Calculated properties

[r2SCAN] LaLu2Y3Bi6 in C2/m, no. 12: density of states within about 0.4 eV of the Fermi energy = 0.124 states/eV per atom, highest zone-center phonon frequency of the computed cell = 161.6 1/cm, E_mix (ref. LaYBi2 and LuYBi2, both R-3m) = 11.32 meV/atom